We ran PBE0 on HfSiC$_{2}$ (R3m, no. 160) and found that its calculated largest spacing between adjacent energy levels near the Fermi level is 2.760 eV and its calculated ε(lowest unoccupied) − ε(highest occupied) is 2.760 eV.
When a (110)-oriented FeCoPtNi surface (P4mm, no. 99) (5.5 Å film) is calculated with r2SCAN (remark: doubtful: it includes the strain energy of another functional's geometry), the surface energy per unit area is 2.13 J m⁻².
When the (10-10) surface of SiC (P63/mmc) (9.9 Å film) is calculated with PBEsol, the average nearest-neighbor distance is 1.994 Å, the height difference between the highest and lowest nuclei in the film is 8.862 Å and the minimum interatomic distance is 1.959 Å.
We ran PBE+D3(BJ) on a sheet of W2Mo2S5Se3 (Cm) (2 layers) (remark: doubtful) and found that its conduction band minimum below the vacuum level is 3.77 eV.
When a (010)-oriented In$_{3}$PSb$_{2}$ surface (Imm2, no. 44) (6.7 Å film) is calculated with PBEsol, the surface energy per unit area is 0.51 J m⁻².
When Se substituting for N (Se$_{\mathrm{N}}$) (6-fold site) in LaTaN$_{2}$O (Fmmm, no. 69) (1 in 12) is calculated with PBE (remark: doubtful: it includes the strain energy of another functional's geometry), the substitution energy is 2.57 eV.
We ran PBEsol on GaAlNAs (P3m1, no. 156) and found that its density of states N(E) averaged over approximately E$_{F}$ ± 0.4 eV is 0.111 states/eV per atom.
We ran LDA on P substituting for Si (P$_{\mathrm{Si}}$) (next to 4 Sn) in Sn$_{2}$GeSi (P3m1, no. 156) (1 in 8) and found that its substitution energy is 0.21 eV.